First-principles data

According to DFT (r2SCAN), an As-on-Te substitution (AsTe) in RbAuTe (space group P6$_3$/mmc) (1 of 8 replaced) (remark: doubtful) has a net spin moment of the cell of 0.241 μB and a largest spin moment on one atom of 0.022 μB.